Formula, Symmetry, Case, Functional, Remark, Result
ZrCl₃, "P6₃/mcm, #193", "Hf replacing Zr (Hf_{Zr}), 25% Hf doping, +1.6% biaxial strain in the (0001) plane", LDA, doubtful, density of states within about 0.4 eV of the Fermi energy 0.706 states/eV per atom
ScSnSe₂I, "I-4m2, #119", "(100) facet, 6.8 Å thick", BLYP, -, electron affinity 4.30 eV
InAlAsSb, "P3m1, #156", "(11-20) facet, 4.3 Å thick", PBEsol, -, ionisation energy 5.39 eV
TaSnS₄, "P2/m, #10", "atomically thin sheet, number of layers: 1", PBEsol, -, vacuum work function 5.58 eV